DFT results

Compound & System & Method & Remark & Result \\
\hline
the reaction Al(CH3)3Cl* + NiCl* → Al(CH3)2Cl* + Ni(CH3)Cl* on Al/Ni-terminated NiAl(110) & - & optB88-vdW//rev-vdW-DF2 & this method puts whole depositions too far uphill & reaction energy relative to isolated adsorbed species, without coadsorbate interactions -0.80 eV \\
dissociation of adsorbed CHNH into adsorbed CNH and H on the Hf/N-terminated HfN(100) surface & - & r2SCAN+rVV10//rev-vdW-DF2 & not checked against measurements; the program warned about an electronic state & reaction energy relative to isolated adsorbed species, without coadsorbate interactions 0.33 eV \\
reaction Rh(hfac)* + O* → Rh(CF3C(O)CC(CF3)O)* + OH* on Rh(111) & hfac: hexafluoroacetylacetonate & optB88-vdW//rev-vdW-DF2 & this method puts whole depositions too far uphill & reaction energy relative to isolated adsorbed species, without coadsorbate interactions 0.32 eV \\
hydrogen abstraction from N2H4* by acac*, yielding NH2NH* and Hacac*, on Mo(111) & Hacac: acetylacetone (enol), acac: acetylacetonate & r2SCAN+rVV10//rev-vdW-DF2 & not checked against measurements & reaction energy relative to isolated adsorbed species, without coadsorbate interactions -0.11 eV \\
amorphous Al2O3 with 7.2 OH per nm² & reaction O-H* + MoCl5 → O-MoCl4* + HCl at a full inhibitor layer of butyl(dimethylamino)dimethylsilane (bound by SiMe2(nBu)(NMe2) + H* → SiC6H15* + C2H7N; 2.7 per nm²), less one molecule per cell,, 1.11 nm² cell & r2SCAN+rVV10 & not checked against measurements; one patch of a glass that a learned potential made; the reference layer relaxed to a lower form; the separated products may be too high; the slab has a lower form & reaction energy between isolated reactants and isolated products -0.62 eV \\
low-cristobalite SiO2(101) carrying 4.9 single silanol (≡Si–OH) sites per nm² & etch step (*O)3HfF + HCl(g) → (*O)2HfClF···*OH (HCl adding across the Hf-O back bond; Hf in place of the reacting Si atom), supercell cross-section 1.63 nm² & r2SCAN+rVV10 & not checked against measurements & product energy relative to the separated reactants -0.76 eV; ΔE_rxn (separated reactants → product, best site found) -1.02 eV \\
SiH2F_ad → SiHF_ad + H_ad on δ-Ni2Si (100) (Ni-terminated, axes b < a < c) & - & RPBE//rev-vdW-DF2 & not checked against measurements & reaction energy relative to isolated adsorbed species, without coadsorbate interactions 0.30 eV \\
reaction Ru(acac)3* + H* → Ru(acac)2* + Hacac* on Ru/Si-terminated CsCl-type RuSi(110) & Hacac: acetylacetone (enol), acac: acetylacetonate & optB88-vdW//rev-vdW-DF2 & this method puts whole depositions too far uphill & reaction energy relative to isolated adsorbed species, without coadsorbate interactions -1.26 eV \\
Si2N2O glass & reaction Si-N + NH3 → Si-NH2 + H-N of one molecule with one Si-N bond, minimum encountered when sampling such bonds & r2SCAN on r2SCAN+rVV10 geometries & the same calculation in r2SCAN+rVV10 missed its lab check on reaction energies; a learned potential made the glass & reaction energy ΔE referenced to the isolated molecule and the bare glass, negative if favorable -0.86 eV \\
bond scission of adsorbed CH2CHN(CH2)CH2 that gives CH2CHNCH2* and CH2* on the Si-terminated (111) surface of NiSi2 & - & RPBE//rev-vdW-DF2 & not checked against measurements & reaction energy relative to isolated adsorbed species, without coadsorbate interactions 0.50 eV \\
a-HfO2 with an OH site density of 6.7 sites/nm² & reaction O-[C3H9Si]* + Hf(NMe2)4 → O-Hf(NMe2)3* + [C3H9Si]NMe2 (Hf(NMe2)4 = tetrakis(dimethylamido)hafnium) at a full inhibitor layer of chlorotrimethylsilane (bound by SiMe3Cl + H* → SiC3H9* + HCl; 2.5 per nm²), less one molecule per cell,, simulation cell cross-section 1.19 nm² & ωB97M-V//r2SCAN+rVV10 & not checked against measurements; one patch of a glass that a learned potential made; other bonds change too & ΔE_rxn (separated reactants → adsorbed products) -1.49 eV; reaction energy between isolated reactants and isolated products -0.65 eV \\
the reaction CHNH* → HCN* + H* on Mo/N-terminated β-Mo2N(001) & - & RPBE//rev-vdW-DF2 & not checked against measurements & reaction energy relative to isolated adsorbed species, without coadsorbate interactions 0.10 eV \\